- SrCoIrO6 (#149): r2SCAN+U highest spin moment in any atom-centred sphere 0.67 μB
- Sr5Cu4 (#193): r2SCAN Bader volume averaged over Sr sites 23.7 Å3, Bader volume averaged over Cu sites 39.9 Å3